Calculated properties

According to DFT (PBEsol), KNN in Pm, monoclinic (biaxially strained by -0.75% in the (001) plane) has a calculated E_gap of 2.00 eV.
According to HISS, Co₃MoN₄ in Pmn2₁, orthorhombic (remark: doubtful: it relaxed to a cell whose proportions differ from the given one's by over 8%) has a calculated E_gap of 0.00 eV.
Experimentally, Nb3Rh (A15, Pm-3n) has a band gap of 0 eV (a metal, no gap). According to DFT (LDA), Nb₃Rh in Fm3̄m, cubic has a calculated E_gap of 0.00 eV.
At the MS1 level, TiTaNbIr in F4̄3m, cubic (biaxially strained by -0.5% in the (001) plane) shows a calculated E_gap of 0.00 eV.
According to DD-r²SCANH+SOC, K2Po in I4/mmm has a calculated E_gap of 2.65 eV.
According to DFT (r2SCAN), ZnIn₂SnN₄ in I4̄, tetragonal ([100], [001] shear strain component = +4.5%) has a calculated E_gap of 0.00 eV.
According to DFT (PBEsol), Hg₂Zn in P3̄m1, trigonal has a calculated E_gap of 0.00 eV.
At the HSE06+D3 level, Al₄SeS₃Cl₄ in P1, triclinic shows a calculated E_gap of 4.93 eV.
According to hybrid DFT (HSE06), Ti₄Si₃Pt in Cmmm, orthorhombic has a calculated E_gap of 0.00 eV.
When unstrained ZnS (sphalerite, F-43m) is measured, the band gap is 3.6 eV (at Γ). At the GW (G₀W₀@r²SCAN) level, 15R-zinc sulphide (uniaxially strained by +2.4% along [112̄0]) shows a calculated E_gap of 3.50 eV.
According to hybrid DFT (HSE06), CoPtGe2Si2 in R-3m has a calculated E_gap of 0.00 eV.
According to revTPSS, Mn₂CoSn in F4̄3m, cubic (uniaxially strained by -1.2% along [111]) has a calculated E_gap of 0.00 eV.
At the DFT (LDA) level, Mg₃Zn₂ in P3̄m1, trigonal shows a calculated E_gap of 0.00 eV.
At the RS-DDH level, CN in Pnnm, orthorhombic (under biaxial strain of +2.4% in the (010) plane, other dimensions fixed) (remark: doubtful: the cell may not be fully relaxed) shows a calculated E_gap of 5.29 eV.
According to PBE0, Mg₂ZnO₃ in I4/mmm, tetragonal (uniaxially strained by +1.2% along [110]) has a calculated E_gap of 4.99 eV.
According to hybrid DFT (HSE06), Ca2HfNbSb4 in P2/m has a calculated E_gap of 0.00 eV.